Simulation summary

r2SCAN meta-GGA gives Y2Pt2O7 (Fd-3m) a formation energy from the elements of -2.2 eV/atom.
Experiment gives BaWO4 (I41/a) a formation enthalpy of -1703 kJ/mol (298 K). r2SCAN+U predicts that tetragonal barium tungstate has a formation energy from the elements of -2.8 eV/atom.